{"compound": "Pd-In compound Pd₃In", "space_group": "Pm3̄m, cubic", "system": "uniaxial strain ∥ [110]: -1.6%", "method": "PBEsol", "remark": "without LO-TO splitting", "highest-frequency Γ mode without LO–TO splitting [cm^-1]": 210}
{"compound": "Rh-Pt-Zn compound RhPt₂Zn", "space_group": "P4/mmm, tetragonal", "method": "PET-MAD-S 1.6 (machine-learned potential)", "bulk modulus K [GPa]": 213}